Crystal; Symmetry; System; Method; Remark; Result; observed
Ga4As3Sb; R3m, no. 160; neutral arsenic vacancy (V_As) (site 2 of 3), 32 atoms/cell; DFT-PBE; -; "average outward relaxation of the first-neighbor shell around the defect -0.160 Å; largest displacement of a host atom 0.611 Å"; -
InGaAlAs3; Pm, no. 6; neutral arsenic-on-gallium antisite defect (As_Ga) (site 2 of 2), 24 atoms/cell; DFT-PBEsol; -; "average outward relaxation of the first-neighbor shell around the defect 0.106 Å; largest displacement of a host atom 0.112 Å"; -
tantalum digermanide; -; (0001) film, ≈9 Å thick, Ge → Si substitution at the outermost Ge sites; DFT-PBE; -; density of states N(E) averaged over approximately EF ± 0.2 eV 0.646 states/eV per atom; -
MoPt2Si3; Pmc21, no. 26; neutral interstitial boron atom (B_i), 24-atom cell, chemical potentials of the pure elements; DFT-PBE; doubtful: it includes the strain energy of another functional's geometry; formation energy E_f 2.2 eV; -
AlIn2GaO6; P-6m2, no. 187; neutral aluminum-on-gallium antisite defect (Al_Ga), 40 atoms/cell; DFT-PBE; -; "average outward relaxation of the first-neighbor shell around the defect -0.056 Å; largest displacement of a host atom 0.059 Å"; -
NaLi3S6; Cm, no. 8; -; DFT-PBEsol; -; average volume per atom 19 A^3/atom; -
ScGe2SbS5; P3m1; -; DFT (r2SCAN); -; hole effective mass mh* harmonically averaged over directions 0.807 m_0; -
B2 KCl; Pm-3m; (110) surface, 10.6 Å film; DFT (LDA); -; VBM depth below vacuum 5.8 eV; KCl (phase not stated): ionisation energy = 8.6 eV (valence band below vacuum level, electron absorption)